First-principles data

Formula, Symmetry, Theory, Result
CaY₃Ga₂, "Pmc2₁, No. 26", r2SCAN, average QTAIM charge of Ca 1.19 e; average QTAIM charge of Y 1.27 e; average QTAIM charge of Ga -2.50 e
V₂MnFe, "P4/mmm, No. 123", r2SCAN, average QTAIM charge of V 0.68 e; average QTAIM charge of Mn -0.55 e; average QTAIM charge of Fe -0.81 e
Mg6In2N, P4/mmm, r2SCAN, average QTAIM charge of Mg 1.48 e; average QTAIM charge of In -3.12 e; average QTAIM charge of N -2.61 e
TlHg₃Sb₂Br₃, "Pbcm, No. 57", r²SCAN+rVV10, average QTAIM charge of Tl 0.68 e; average QTAIM charge of Hg 0.19 e; average QTAIM charge of Sb 0.28 e; average QTAIM charge of Br -0.60 e
NaAuUSe₃, "Cmcm, No. 63", r²SCAN+rVV10, average QTAIM charge of Na 0.88 e; average QTAIM charge of Au -0.25 e; average QTAIM charge of U 1.95 e; average QTAIM charge of Se -0.86 e
MnNi6Ir2, P-1, r2SCAN, average QTAIM charge of Mn 0.82 e; average QTAIM charge of Ni 0.06 e; average QTAIM charge of Ir -0.59 e
Ba₂Ni₇P₄, "Pmn2₁, No. 31", r2SCAN, average QTAIM charge of Ba 1.22 e; average QTAIM charge of Ni 0.04 e; average QTAIM charge of P -0.69 e
Bi6ScNb3O18, P1, r2SCAN, average QTAIM charge of Bi 1.98 e; average QTAIM charge of Sc 2.11 e; average QTAIM charge of Nb 2.83 e; average QTAIM charge of O -1.25 e